DFT results

Calculations on a complex of Mg replacing Si and a F interstitial in 4H-carborundum (global-minimum configuration found for each charge state) with DD-r2SCAN (remark: the spin is unsure; not checked against measurements) yield a lowest principal value of the elastic dipole (positive if it expands the crystal) (charge +1, Fermi level at the valence band top) of 18.9 eV, a middle principal value of the elastic dipole (positive if it expands the crystal) (charge +1, Fermi level at the valence band top) of 19.6 eV and a highest principal value of the elastic dipole (positive if it expands the crystal) (charge +1, Fermi level at the valence band top) of 27.4 eV.